Crystal	Space group	System	Method	Remark	Result
LaCu3Se3	P-31m	-	HSE06	without LO-TO splitting	highest zone-center phonon 196 cm-1
tetragonal Ag₂MgGeTe₄	I4̄2m	-	phonons at Γ and the response to a field (r²SCAN)	-	static permittivity, as AMSET was given it 12.4; polar phonon's effective energy 22 meV
rhombohedral Ra₃ZnO₄	R3̄c	-	r²SCAN	-	shear modulus 30 GPa; Young's modulus 80 GPa
monoclinic Ag₂TeSe₂	C2/m	(110)-oriented surface	r²SCAN+rVV10	-	work function 4.64 eV
LiCaAs	Pnma	-	HSE06	-	calculated band gap 1.84 eV
monoclinic Sn₄SiSe₆	Cc	-	r²SCAN+rVV10	-	magnetic moment 0.00 μB/atom
Mg15Cd	P-6m2	-	r²SCAN	-	density 2.22 g/cm³; energy above competing phases 4 meV/atom; cohesive energy 1.69 eV/atom; states at Fermi level 0.34 per eV per atom
tetragonal YTaGe	P4/nmm	-	r²SCAN	-	largest atomic moment 0.22 μB; magnetisation 0.12 T; size of the spin polarisation at Fermi level 31 %; lead of parallel spins over the best other order 10 meV per magnetic atom
cubic Hf₄BN₃	Pm3̄m	start: PBEsol	G0W0@PBEsol	-	lifetime of electrons at 2 eV by G0W0 from PBEsol 9.7 fs; inelastic mean free path of electrons at 2 eV by G0W0 from PBEsol 7.0 nm; lifetime of holes at 2 eV by G0W0 from PBEsol 12.7 fs; inelastic mean free path of holes at 2 eV by G0W0 from PBEsol 6.1 nm; inelastic mean free path of electrons at 5 eV by G0W0 from PBEsol 1.2 nm
tetragonal Mg₂NiIr₅B₂	P4/mbm	-	r²SCAN	the magnetic order is undecided	largest atomic moment 0.83 μB; magnetisation 0.00 T; size of the spin polarisation at Fermi level 0.00 %; lead of parallel spins over the best other order -1 meV per magnetic atom
orthorhombic Ca₂TmNbO₆	Imm2	-	r²SCAN	-	density 5.15 g/cm³; energy above competing phases 148 meV/atom
NbFeSb half-Heusler	-	-	r²SCAN+rVV10	without LO-TO splitting	highest zone-center phonon 270 cm-1